Computed values

formula	symmetry	functional	result
K4Ti9Sb6Te6	R-3m	r²SCAN+rVV10	area-normalized exfoliation energy 34.7 meV/Å²; non-dispersion part of the exfoliation energy 28.2 meV/Å²
Ca4TiN4	P-1	r2SCAN meta-GGA	E_f -1.4 eV per atom